reaction RhO(EtCp)* → Rh(EtCp)* + O* on Rh(100) by r2SCAN+rVV10//rev-vdW-DF2 (remark: the same calculation in rev-vdW-DF2 missed its lab check; a bond is so stretched that an adsorbate may be little more than its pieces) => activation energy from the adsorbed reactant 0.34 eV
surface reaction SiH₂OC(CH₃)(CHC(CH₃)(O))_ads → acac_ads + SiH₂_ads on Ru(101̄1), acac: acetylacetonate by RPBE//rev-vdW-DF2 (remark: the barrier may be too low, as DFT didn't follow the whole path) => activation energy from the adsorbed reactant 0.08 eV
Ir(cyclo[CH₂CHCHCHCHCH])(MeCp)* → Ir(MeCp)* + cyclo[CH₂CHCHCHCHCH]* on Ir(100) by r2SCAN+rVV10//rev-vdW-DF2 (remark: the same calculation in rev-vdW-DF2 missed its lab check; a bond is so stretched that an adsorbate may be little more than its pieces; an adsorbate's ring lies on the surface, and has nearly left its metal; the barrier may be too low, as DFT didn't follow the whole path) => activation energy from the adsorbed reactant 0.44 eV